Computed values

crystal & system & functional & remark & ΔBE(In 3d) relative to the In mean in the defect-free film [eV] \\
\hline
InGaZnO$_4$ (amorphous) & In atom (neighbours O at 2.08, 2.22, 2.23 and 2.36 Å; H at 1.72 Å; nearest metal Zn at 2.93 Å; 1.72 Å from the defect) at an O vacancy holding two H (charge 0; as two H on metals; the missing O was bonded to 1 In and 2 Ga; nearest metals Ga at 2.0 Å, Ga at 2.0 Å, In at 2.4 Å, Zn at 2.9 Å and Zn at 3.0 Å) & LAK ΔSCF on r²SCAN geometries & not checked against measurements; a learned potential made the glass & 0.09 \\